| crystal | theory | remark | barrier to pass through the sheet from where it lands [eV] |
|---|---|---|---|
| one Zr atom on suspended single-layer 1T-TiS₂ with a closest-spaced pair of V_S, one per face | rev-vdW-DF2 on r2SCAN+rVV10 geometries | not checked against measurements; the empty opening is metastable; a trap on the path costs more to leave | 0.68 |